Computed values

Task: estimate the HSE06 (VASP, unrelaxed) result for the Sb_Si defect coordinated to 2 Ti and 2 Si at site 2 in plane 1 of Si/a-Ti$_{0.50}$Si$_{0.50}$ junction sample 10.
Answer: segregation energy E$_{seg}$ from the bulk -1.66 eV and ΔΦ$_{Bn}$ -0.340 eV

Task: estimate the HSE06 + spin-orbit coupling result for a-Mo$_{0.33}$Si$_{0.67}$/Si interface model 2 with Sn_Si in plane 3 (site 3, 4 Si in the first shell).
Answer: segregation energy E$_{seg}$ from the bulk -0.29 eV and ΔΦ$_{Bn}$ 0.132 eV